Simulation summary

With r2SCAN, we obtain for CaCu5-type Pt5Nd (remark: doubtful: the cell isn't fully relaxed) a net magnetization of 0.55 Bohr magnetons per atom.